First-principles data

* AsCu$_5$Pt$_6$ [Immm, no. 71], neutral missing platinum atom (V$_{\mathrm{Pt}}$) (next to 1 As, 7 Cu and 4 Pt), 36-atom cell, from the pure elements: PET-MAD-S 1.6 (machine-learned potential) formation energy 1.30 eV
* Ag$_3$Ba$_3$Mg [P$\bar{1}$, no. 2], neutral missing barium atom (V$_{\mathrm{Ba}}$) (7-fold site), 28-atom cell, from the pure elements: SG4 (remark: doubtful: it includes the strain energy of another functional's geometry) formation energy 1.93 eV
* GeSc$_5$Se$_5$ [P$\bar{1}$, no. 2], neutral missing selenium atom (V$_{\mathrm{Se}}$) (site 1 of 3), 33-atom cell, from the pure elements: HSE06 (remark: doubtful: it includes the strain energy of another functional's geometry) formation energy 4.49 eV
* Ca2AgGa6Sn [P-4m2], neutral Ca vacancy, 30-atom cell, from the pure elements: PET-MAD-S 1.6 (machine-learned potential) formation energy 2.31 eV
* As$_2$InK$_2$Na [C2/c, no. 15], neutral potassium on the indium site (K$_{\mathrm{In}}$), 24-atom cell, from the pure elements: LDA (remark: doubtful: it includes the strain energy of another functional's geometry) formation energy 1.92 eV
* AuBa$_6$PdPt$_2$ [R3, no. 146], neutral native palladium interstitial (Pd$_{\mathrm{i}}$), 30-atom cell, from the pure elements: PBEsol formation energy -0.51 eV
* Mo$_{10}$PSi$_5$ [C2, no. 5], neutral missing molybdenum atom (V$_{\mathrm{Mo}}$) (6-fold site), 32-atom cell, from the pure elements: HSE06 (remark: doubtful: it includes the strain energy of another functional's geometry) formation energy 1.27 eV
* Ag$_{12}$AuSn$_6$ [R$\bar{3}$, no. 148], neutral interstitial oxygen atom (O$_{\mathrm{i}}$), 38-atom cell, from the pure elements: BEEF-vdW (remark: doubtful: it includes the strain energy of another functional's geometry) formation energy 0.33 eV
* CoFe$_4$IrSi$_2$ [P$\bar{4}$m2, no. 115], neutral cobalt on the iridium site (Co$_{\mathrm{Ir}}$), 32-atom cell, from the pure elements: HSE06 (remark: doubtful: it includes the strain energy of another functional's geometry) formation energy 0.69 eV
* Br$_6$CsIn$_2$La [R3, no. 146], neutral missing cesium atom (V$_{\mathrm{Cs}}$), 40-atom cell, from the pure elements: PET-OMat-S (machine-learned potential) formation energy 2.90 eV
* Cd$_3$S$_4$Se$_3$Zn$_4$ [R3m, no. 160], neutral interstitial oxygen atom (O$_{\mathrm{i}}$), 42-atom cell, from the pure elements: LDA (remark: doubtful: it includes the strain energy of another functional's geometry) formation energy -0.24 eV
* Hf$_5$N$_5$Ti [C2/m, no. 12], neutral missing nitrogen atom (V$_{\mathrm{N}}$) (site 1 of 3), 33-atom cell, from the pure elements: BEEF-vdW (remark: doubtful: it includes the strain energy of another functional's geometry) formation energy 3.13 eV
* Cu$_6$Pt [I4/mmm, no. 139], neutral missing copper atom (V$_{\mathrm{Cu}}$) (site 3 of 3), 35-atom cell, Pt-rich: HSE06 (remark: doubtful: it includes the strain energy of another functional's geometry) formation energy 0.84 eV
* CGe$_2$Si [Pm, no. 6], neutral missing carbon atom (V$_{\mathrm{C}}$) (site 1 of 3), 24-atom cell, from the pure elements: MACE-MPA-0 (machine-learned potential) formation energy -0.04 eV
* IrKS$_2$ [R$\bar{3}$m, no. 166], neutral native sulfur interstitial (S$_{\mathrm{i}}$), 28-atom cell, from the pure elements: AM05 (remark: doubtful: it includes the strain energy of another functional's geometry) formation energy 1.72 eV
* Hf3P [Cmcm], neutral P vacancy, 24-atom cell, Hf-rich: r2SCAN formation energy 1.37 eV
* InSb5Se4Te5, neutral In-on-Te antisite (site 3 of 5) in a sheet, 30-atom cell, from the pure elements: PBEsol formation energy 1.46 eV
* PdTe [R3m], neutral Te vacancy, 30-atom cell, Te-rich: PBEsol formation energy 2.05 eV
* Ba$_2$BiNbO$_6$ [I4/m, no. 87], neutral missing niobium atom (V$_{\mathrm{Nb}}$), 40-atom cell, from the pure elements: HSE06 (remark: doubtful: it includes the strain energy of another functional's geometry) formation energy 11.58 eV
* Cd6S2Se3Te [Pm], neutral S-on-Se antisite (site 3 of 3), 24-atom cell, from the pure elements: PBEsol formation energy -0.09 eV
* Al$_2$KNaSi$_2$ [P4mm, no. 99], neutral missing sodium atom (V$_{\mathrm{Na}}$), 48-atom cell, from the pure elements: r2SCAN+D4 formation energy 0.93 eV
* ordered In$_{0.25}$Ga$_{0.75}$Sb [Pm, no. 6], neutral antimony on the indium site (Sb$_{\mathrm{In}}$), 32-atom cell, from the pure elements: r2SCAN+D3(BJ)-ATM (remark: doubtful: it includes the strain energy of another functional's geometry) formation energy 1.62 eV
* C$_5$NbTa$_2$Ti$_2$ [R$\bar{3}$m, no. 166], neutral missing tantalum atom (V$_{\mathrm{Ta}}$), 40-atom cell, from the pure elements: r2SCAN formation energy 5.67 eV
* C$_6$Nb$_2$Si$_3$W [P3m1, no. 156], neutral missing carbon atom (V$_{\mathrm{C}}$) (site 5 of 6), 48-atom cell, from the pure elements: MACE-MPA-0 (machine-learned potential) formation energy 0.34 eV
* BaSSe [Cmcm, no. 63], neutral missing selenium atom (V$_{\mathrm{Se}}$), 30-atom cell, from the pure elements: r2SCAN+D3(BJ) formation energy 0.37 eV
* Pt3In4 [R-3m], neutral Pt interstitial, 28-atom cell, In-rich: rVV10 (remark: doubtful: it includes the strain energy of another functional's geometry) formation energy 1.69 eV
* InGa3N4 [Pmm2], neutral N vacancy (next to 2 Ga and 2 In), 32-atom cell, from the pure elements: r2SCAN formation energy 2.58 eV
* K2B2Se7 [P-1], neutral K vacancy, 44-atom cell, from the pure elements: PBEsol formation energy 3.21 eV
* ordered Sn$_{0.25}$Ge$_{0.75}$Te [Pm, no. 6], neutral tellurium on the germanium site (Te$_{\mathrm{Ge}}$) (site 2 of 3), 32-atom cell, from the pure elements: r2SCAN+rVV10 formation energy 0.97 eV
* Ag$_2$La$_2$Sn$_3$ [P2$_1$/m, no. 11], neutral missing lanthanum atom (V$_{\mathrm{La}}$) (12-fold site), 28-atom cell, from the pure elements: SG4 (remark: doubtful: it includes the strain energy of another functional's geometry) formation energy 3.78 eV
* AlCo$_2$Si [Fm$\bar{3}$m, no. 225], neutral silicon on the cobalt site (Si$_{\mathrm{Co}}$), 32-atom cell, from the pure elements: PBEsol formation energy 2.97 eV
* Ge$_4$La$_2$RhRu$_3$ [P$\bar{4}$m2, no. 115], neutral missing germanium atom (V$_{\mathrm{Ge}}$) (next to 1 Ge, 2 Rh and 2 Ru), 30-atom cell, from the pure elements: r2SCAN formation energy 3.78 eV